{"formula": "Ca3Ir2Ge4", "sg": "C2/m", "case": "(010) surface, 8.6 Å film", "xc": "hybrid DFT (HSE06)", "work function Φ [eV]": 4.00}
{"formula": "GeSbTe3", "case": "S-for-Te substitution (next to 1 Ge and 2 Sb) in a sheet, 16.7% S", "xc": "DFT-PBEsol", "remark": "doubtful", "work function Φ [eV]": 5.11}
{"formula": "RaN2 (010)", "sg": "C2/c", "case": "6.7 Å film", "xc": "rMS-RPBEl", "work function Φ [eV]": 1.43}
{"formula": "Sc4CNO2 (100)", "sg": "I4/mmm", "case": "6.7 Å film", "xc": "DFT (r2SCAN)", "work function Φ [eV]": 2.24}
{"formula": "Ba2Sr2Zn", "case": "(001) slab, about 13 Å thick (on the ordered crystal's own axes), with Ca for the outermost Sr", "xc": "DFT-PBEsol", "work function Φ [eV]": 2.74}
{"formula": "ScNiSn", "case": "(100) film, about 10 Å thick", "xc": "DFT-PBEsol", "work function Φ [eV]": 4.32}
{"formula": "W2Rh3Zn (110)", "sg": "P4/mmm", "case": "5.9 Å film", "xc": "DFT (r2SCAN)", "work function Φ [eV]": 4.71}
{"formula": "Cu4Zn3Al2 (10-10)", "sg": "P-3m1", "case": "14.3 Å film", "xc": "SOGGA", "remark": "doubtful: the cells may differ in a second way, such as a distortion that only some of them made, so their differences needn't come from the stated change", "work function Φ [eV]": 4.34}
{"formula": "BaCu4P2", "sg": "C2/m", "case": "(110) surface, 3.8 Å film", "xc": "DFT (r2SCAN)", "work function Φ [eV]": 3.82}
{"formula": "Mg4AgCu (100)", "sg": "I422", "case": "6.5 Å film", "xc": "DFT-PBEsol", "work function Φ [eV]": 3.32}
{"formula": "Mn2Ga2Se5", "case": "Si-for-Ga substitution in a sheet, 25% Si", "xc": "hybrid DFT (HSE06)", "remark": "not the ground state", "work function Φ [eV]": 3.82}
{"formula": "Au2Ga2Sn", "sg": "P63/mmc", "case": "(0001) surface, 19.1 Å film", "xc": "DFT-PBEsol", "work function Φ [eV]": 4.18}
{"formula": "CaNi2P4 (100)", "sg": "Fddd", "case": "6.4 Å film", "xc": "DFT (r2SCAN)", "work function Φ [eV]": 4.34}
{"formula": "PtSn2 (001)", "sg": "P21/c", "case": "12.0 Å film", "xc": "DFT (r2SCAN)", "work function Φ [eV]": 4.37}
{"formula": "LaRhP", "sg": "I41md", "case": "(110) surface, 7.2 Å film", "xc": "MS-PBEl", "work function Φ [eV]": 3.24}
{"formula": "Rh2ZnIn2 (100)", "sg": "P4/mbm", "case": "13.0 Å film", "xc": "DFT (r2SCAN)", "work function Φ [eV]": 4.28}
{"formula": "YSc4 (110)", "sg": "I4/mmm", "case": "7.0 Å film", "xc": "DFT (r2SCAN)", "work function Φ [eV]": 2.88}
{"formula": "Mg2Pd2In3 (100)", "sg": "C2/m", "case": "9.1 Å film", "xc": "DFT-PBEsol", "work function Φ [eV]": 3.99}
{"formula": "Hf5Pd3 (110)", "sg": "P4/mmm", "case": "4.6 Å film", "xc": "r2SCAN+SOC", "work function Φ [eV]": 3.93}
{"formula": "Zr6AlAs2", "case": "(10-10) film, about 13 Å thick (on the ordered crystal's own axes), with Sc for the outermost Zr", "xc": "DFT (r2SCAN)", "work function Φ [eV]": 3.21}
{"formula": "Co3Pt (100)", "sg": "I4/mmm", "case": "7.2 Å film", "xc": "DFT (r2SCAN)", "work function Φ [eV]": 4.62}
{"formula": "Ir3Pt (110)", "sg": "P4/mmm", "case": "3.8 Å film", "xc": "SG4", "work function Φ [eV]": 5.69}
{"formula": "Hf4GaAsN2 (11-20)", "sg": "P-6m2", "case": "8.2 Å film", "xc": "r2SCAN+SOC", "work function Φ [eV]": 3.48}
{"formula": "TaSn2Se6", "case": "neutral Se-on-Sn antisite in a sheet, 27-atom cell", "xc": "r2SCAN+SOC", "work function Φ [eV]": 5.23}
{"formula": "La4PdNi (101)", "sg": "P4/mcc", "case": "9.5 Å film", "xc": "HSE03", "work function Φ [eV]": 2.76}
{"formula": "Mn3Ir", "sg": "Pm-3m", "case": "(111) surface, 8.2 Å film", "xc": "hybrid DFT (HSE06)", "remark": "doubtful: the run may have ended in a false, metastable or unconverged electronic or spin state", "work function Φ [eV]": 5.06}
{"formula": "FeCu2Al4 (0001)", "sg": "R-3m", "case": "6.6 Å film", "xc": "DFT (r2SCAN)", "work function Φ [eV]": 4.58}
{"formula": "Ti3Ga (111)", "sg": "Pm-3m", "case": "6.9 Å film", "xc": "HISS", "work function Φ [eV]": 4.21}
{"formula": "SrFe2P2 (101)", "sg": "I4/mmm", "case": "7.1 Å film", "xc": "DFT (r2SCAN)", "remark": "doubtful", "work function Φ [eV]": 4.37}
{"formula": "Co2Pt2Ni7 (110)", "sg": "C2/m", "case": "9.7 Å film", "xc": "optPBE-vdW", "work function Φ [eV]": 4.80}
{"formula": "MnPt2Al (110)", "sg": "P4/mmm", "case": "16.1 Å film", "xc": "hybrid DFT (HSE06)", "remark": "not the ground state", "work function Φ [eV]": 4.67}
{"formula": "Ta3Al (001)", "sg": "Cmcm", "case": "4.7 Å film", "xc": "optB88-vdW", "work function Φ [eV]": 4.97}